DFT results

Within r2SCAN+U+rVV10, LaAg2MnCl8 in P-1 is found to have a volume magnetization μ0M of 0.16 T.
CePd5Ge3 in Pnma, orthorhombic was studied in r2SCAN, where its volume magnetization μ0M equals 0.079 T and its P(EF) equals 10 %.
Within r2SCAN, VCoPt2 in P4/mmm is found to have a volume magnetization μ0M of 0.025 T and a P(EF) of 79 %.
Within r2SCAN+U+rVV10, CuPuCl6 in C2/m, monoclinic is found to have a volume magnetization μ0M of 0.17 T.
Y6PdGe2 in P-62m, hexagonal was studied in r2SCAN, where its volume magnetization μ0M equals 0.15 T and its P(EF) equals 80 %.
Within r2SCAN, Y6Fe2Bi in Immm, orthorhombic is found to have a volume magnetization μ0M of 0.089 T and a P(EF) of -10 %.
Within r2SCAN+U, NiAlCrO4 in P41, tetragonal is found to have a volume magnetization μ0M of 0.17 T.
Tl2Mn(H2P2O7)2·2H2O in P-1, triclinic was studied in r2SCAN+U, where its volume magnetization μ0M equals 0.15 T.
Within r2SCAN+U, La2CoIrO6 in P21/c is found to have a volume magnetization μ0M of 0.37 T.
Within r2SCAN+rVV10, C10H10Cl10Cu3N2 in P-1, triclinic is found to have a volume magnetization μ0M of 0.023 T.
SrHfVO5 in C2/c, monoclinic was studied in r2SCAN+U, where its volume magnetization μ0M equals 0.10 T.
CrNi3Rh4 in Pmma, orthorhombic was studied in r2SCAN, where its volume magnetization μ0M equals 0.24 T and its P(EF) equals -60 %.
La12Si5Bi in Immm was studied in r2SCAN, where its volume magnetization μ0M equals 0.073 T and its P(EF) equals 25 %.
Rb3BiPu3S8 in R-3m, rhombohedral was studied in r2SCAN+rVV10, where its volume magnetization μ0M equals 0.37 T and its P(EF) equals 100 %.
Within r2SCAN+rVV10, RbCoNpSe3 in P21/m, monoclinic is found to have a volume magnetization μ0M of 0.014 T and a P(EF) of 41 %.
Li4Ba2InSb3 in P-4m2 was studied in r2SCAN+rVV10, where its volume magnetization μ0M equals 0.037 T and its P(EF) equals 25 %.
CrRh12Ir3 in P4/mmm, tetragonal was studied in r2SCAN, where its volume magnetization μ0M equals 0.089 T and its P(EF) equals 5 %.
UPdSb in P63/mmc, hexagonal was studied in r2SCAN, where its volume magnetization μ0M equals 0.49 T and its P(EF) equals 95 %.
La4RhSi3 in Pmm2, orthorhombic was studied in r2SCAN, where its volume magnetization μ0M equals 0.062 T and its P(EF) equals 6 %.
AmZr7O16 in P1, triclinic was studied in r2SCAN, where its volume magnetization μ0M equals 0.20 T.
Ba2CaCuMo2F14 in C2/c, monoclinic was studied in r2SCAN+U, where its volume magnetization μ0M equals 0.20 T.
YScAl in P-62m, hexagonal was studied in r2SCAN, where its volume magnetization μ0M equals 0.23 T and its P(EF) equals 42 %.
Within r2SCAN, ZrCo12B6 in R-3m is found to have a volume magnetization μ0M of 0.60 T and a P(EF) of -30 %.
W2O2(PO4)(P2O7) in P-1, triclinic was studied in r2SCAN+U, where its volume magnetization μ0M equals 0.045 T.
Within r2SCAN, BaAg2AlF8 in P-1 is found to have a volume magnetization μ0M of 0.072 T.
Within r2SCAN, Hf2Fe3Si in P63/mmc, hexagonal is found to have a volume magnetization μ0M of 0.61 T and a P(EF) of 15 %.
Tl3Bi2TiTe6 in C2/m, monoclinic was studied in r2SCAN+rVV10, where its volume magnetization μ0M equals 0.029 T.
NiPd4In in C2/m was studied in r2SCAN, where its volume magnetization μ0M equals 0.14 T and its P(EF) equals -35 %.
Ba4Nb3VO12 in Im-3m was studied in r2SCAN+U, where its volume magnetization μ0M equals 0.085 T and its P(EF) equals -100 %.
Within r2SCAN, TiVMnCo in P4mm, tetragonal is found to have a volume magnetization μ0M of 0.25 T and a P(EF) of 79 %.
Within r2SCAN, Pu2ClF4 in R-3m is found to have a volume magnetization μ0M of 1.11 T and a P(EF) of 100 %.
GdCrI6 in C2 was studied in r2SCAN+U+rVV10, where its volume magnetization μ0M equals 0.37 T.